We ran r2SCAN on a (11$\bar{2}$0)-oriented surface of TaP (P$\bar{6}$m2, #187) and found that its specific surface energy is 2.72 J/m².
We ran r2SCAN on the (17-1) surface of PtB5P7O26 (P2) (remark: may be polar) and found that its specific surface energy is 0.97 J/m².
When a (001)-oriented surface of SF$_7$B (Pnma, #62) is calculated with r²SCAN+rVV10 (remark: perhaps lowered by a distortion), the specific surface energy is 0.06 J/m².
We ran r2SCAN on a (110)-oriented surface of TiCdN$_2$ (Pna2$_1$, #33) and found that its specific surface energy is 1.53 J/m².
When a (10$\bar{1}$0)-oriented surface of Ba$_2$Na$_2$O (P6$_3$/mmc, #194) is calculated with r2SCAN, the specific surface energy is 0.25 J/m².
We ran r2SCAN on a (210)-oriented surface of SnPbZn$_{10}$ (I4$_1$/amd, #141) (remark: perhaps lowered by a distortion) and found that its specific surface energy is 0.45 J/m².
When a (100)-oriented surface of Al$_4$Ag$_4$Ba (I422, #97) is calculated with r2SCAN, the specific surface energy is 0.87 J/m².
When the (10-11) surface of In7Ge2P7 (R3m) is calculated with r²SCAN+rVV10, the specific surface energy is 1.00 J/m².